First-principles data

Cmcm Pd3Te2(110) on Fm-3m CeO2(111)
functional: r2SCAN+rVV10
remark: this method failed a lab check: work of separation
work of separation: 0.799 J/m²

I4/mmm In(101) deposited on R-3m RbYS₂(10-14)
functional: r2SCAN+rVV10
shortest distance across: 2.69 Å
interface dipole: 1.18 eV

Fm-3m Pd(110) deposited on R-3m TlErS₂(0001)
functional: r2SCAN+rVV10
shortest distance across: 2.51 Å
interface dipole: 1.24 eV

P4/mmm FePd(001) deposited on Pm-3m ScRh₃(100)
functional: r2SCAN+rVV10
work of separation: 5.95 J/m²
shortest distance across: 2.53 Å
contact potential: -0.481 eV